orthorhombic Mn2FeNi3 (Pmmm) / PET-OMat-S (machine-learned potential) (remark: without LO-TO splitting) / highest zone-center phonon frequency: 261 cm-1